Crystal, Space group, Case, Theory, Remark, Result
alpha-cristobalite SiO2 (101) surface carrying 4.9 × 10¹⁴ single silanols/cm², -, "band of the antisymmetric C-H stretch of CH3 bonded to N (the lower in wavenumber of 2 such; 2 modes per cell) at the reacting site before the step O-Hf(C5H5)(NMe2)(OH)* + H2O → O-Hf(C5H5)(OH)2* + HNMe2 (earlier: HfCp(NMe2)3 binds at O-H and loses NMe2 as HNMe2, then H2O replaces the grafted group's NMe2 with OH, releasing HNMe2), 1.6 nm² cell", rev-vdW-DF2, such values missed their lab check in r2SCAN+rVV10, harmonic wavenumber (intensity-weighted mean) 2906 cm-1
pristine Ge(100) in the p(2×2) asymmetric-dimer structure, -, "gain peak (mostly the symmetric C-H stretch of CH3 bonded to N; the lower in wavenumber of 2 such) in the infrared difference spectrum (after less before, reacting groups only, field normal to the surface, 20 cm-1 line width) of the step Hf(NEtMe)4 → Hf(NEtMe)3* + NEtMe*, 1.3 nm² cell", r2SCAN+rVV10, the product may have lower forms, harmonic wavenumber 2935 cm-1
wurtzite GaN, P63mc, "indium-magnesium pair (In_{Ga}–Mg_{Ga}), charge -1, Cs symmetry, local vibrational mode: the 3rd highest of 3, in a phonon gap", HSE06 at r2SCAN's lattice, "its lab check passed, but had no case like this", harmonic wavenumber 365 cm-1
"Si0.5Ge0.5(100) dimer row with OH on Si and H on Ge in every dimer, alternating side to side", -, "band of the Ge-H stretch of GeH bonded to Ge and two Si (one mode per cell) at the reacting site after the step O-H* + MoO2Cl2 → O-MoO2Cl* + HCl, 1.2 nm² cell", rev-vdW-DF2, one random arrangement of the alloy; the product may have lower forms, harmonic wavenumber 2018 cm-1
wurtzite AlN, P63mc, "C on Al's site, charge 0, Cs symmetry, local vibrational mode: the 2nd highest of 3", DFT-r2SCAN, -, harmonic wavenumber 960 cm-1; harmonic wavenumber (¹³C in place of ¹²C at the defect's C) 937 cm-1
amorphous InGaZnO4 with 6.9 OH per nm², -, "band of the O-H stretch of OH bonded to Ga (one mode per cell) at the reacting site before the step O-SiH3* + H2O → O-SiH2(OH)* + H2 (earlier: SiH3(NiPr2) binds at O-H and loses NiPr2 as HNiPr2), 1.2 nm² cell", DFT-PBEsol, "such values missed their lab check in r2SCAN+rVV10; one small patch, and a learned potential made the glass", harmonic wavenumber 3705 cm-1
4H-SiC, P63mc, "phosphorus-silicon pair (P_{C}–Si_{C}), 4H polytype, charge +1, Cs symmetry, local vibrational mode: the 2nd highest of 3, in a phonon gap", DFT-r2SCAN, "its lab check passed, but had no case like this", harmonic wavenumber 678 cm-1; harmonic wavenumber (³⁰Si in place of ²⁸Si at the defect's Si) 668 cm-1
β-Si3N4(10-10) covered with NH2 (4.5 nm⁻²) and NH (4.5 nm⁻²), -, "band of the rock of NH2 bonded to Si (the lower in wavenumber of 2 such; one mode per cell) at the reacting site after the step N-H* + Hf(NMe2)4 → N-Hf(NMe2)3* + HNMe2, 1.3 nm² cell", rev-vdW-DF2, such values missed their lab check in r2SCAN+rVV10; the product may have lower forms, harmonic wavenumber 830 cm-1
pristine Si(001)(2×1), -, "band of the symmetric Si-Cl stretch of Cl bonded to Si (mixed with the Ge-Si stretch of Si bonded to three Cl and Ge; one mode per cell) at the reacting site after the step SiHCl3(g) → SiCl3* + H* (at the two atoms of one dimer (bare Ge and bare Ge)), 2.4 nm² cell", DFT-PBEsol, the product may have lower forms, harmonic wavenumber 502 cm-1
ZnTe, F-43m, "interstitial H next to interstitial H, charge 0, nearly D2d symmetry, local vibrational mode: the 2nd highest of 4, mainly a rattling of the whole H2 molecule, 2-fold degenerate", RPBE at r2SCAN's lattice, -, "harmonic wavenumber (64-site cell, one k-point) 561 cm-1"
bare InP(110), -, "gain peak (mostly the antisymmetric C-H stretch of CH3 bonded to Si) in the infrared difference spectrum (after less before, reacting groups only, field normal to the surface, 20 cm-1 line width) of the step SiMe3(NMe2) → SiMe3* + NMe2*, 1.5 nm² cell", r2SCAN+rVV10, the product may have lower forms, harmonic wavenumber 3079 cm-1
amorphous Al2O3 with 7.2 OH/nm², -, "band of the O-H stretch of OH bonded to Al (the higher in wavenumber of 2 such; one mode per cell) at the reacting site before the step O-H* + HfCl4 → O-HfCl3* + HCl, 1.1 nm² cell", DFT-PBEsol, "such values missed their lab check in r2SCAN+rVV10; one small patch, and a learned potential made the glass; other bonds also changed, which the equation doesn't show", harmonic wavenumber 3791 cm-1
HfO2, Pca21, "F on O's site next to Si on Hf's site, charge +1, at a 3-fold site of O, C1 symmetry, local vibrational mode: the 3rd highest of 3, mostly of atoms other than the defect's Si and F", PBEsol at r2SCAN's lattice, "its lab check passed, but had no case like this", harmonic wavenumber 818 cm-1
hexagonal La2O3, P-3m1, "silicon-vacancy pair (Si_{La}–V_{O}), charge +1, at a 4-fold site of O, C1 but nearly Cs symmetry, local vibrational mode: the highest of 3", PBEsol at r2SCAN's lattice, "its lab check passed, but had no case like this", harmonic wavenumber 660 cm-1
diamond (C), -, "aluminum-nitrogen pair (Al_{C}–N_{C}), charge -2, Cs symmetry, local vibrational mode: the only one", HSE06 at r2SCAN's lattice, -, "harmonic wavenumber (96-site cell, one k-point) 1553 cm-1"
zinc-blende GaAs, F-43m, "oxygen-oxygen pair (O_{As}–O_{As}), charge +2, C2v symmetry, local vibrational mode: the 2nd highest of 6, shared by the defect's O and O", PBEsol at r2SCAN's lattice, -, "harmonic wavenumber (64-site cell, one k-point) 389 cm-1"